α-cristobalite SiO2(101) with 4.9 single silanols per nm², adsorbed product of the step O-HfCl3* + MeOH → O-HfCl2(OMe)* + HCl (earlier: HfCl4 binds at O-H and loses Cl as HCl), coverage 0.61 per nm² by r2SCAN on r2SCAN+rVV10 geometries (remark: the product may have lower forms) -> shift of the vacuum level by the adsorbate (relative to the adsorbate-free surface) 0.29 eV